DFT results

hybrid DFT (HSE06) predicts that Mg substituting for Pt in PtS (P42/mmc) (12.5% Mg) has a lattice constant a of 3.523 Å, a c lattice constant of 6.117 Å, an average distance from the dopant site to its 4 nearest neighbors of 2.469 Å and a ΔV_atom/V_atom of 2.030 %.

DFT (r2SCAN) predicts that Zr3TiO8 (P-43m) has a lattice constant a of 5.078 Å.

DFT (r2SCAN) gives magnesium substituting for scandium (Mg_Sc) in ScIn2GaN4 (No. 8) (1/4 substitution) a lattice constant a of 10.57 Å, a unit-cell edge length b of 3.195 Å, a c lattice constant of 5.523 Å, an average distance from the dopant site to its 6 nearest neighbors of 2.289 Å and a ΔV_atom/V_atom of -0.572 %.

DFT (r2SCAN) gives sulfur substituting for nitrogen (S_N) (site 7 of 8) in YScN2 (No. 25) (1/16 substitution) a lattice constant a of 4.786 Å, a unit-cell edge length b of 4.754 Å, a c lattice constant of 9.497 Å, an average distance from the dopant site to its 6 nearest neighbors of 2.539 Å and a ΔV_atom/V_atom of 2.884 %.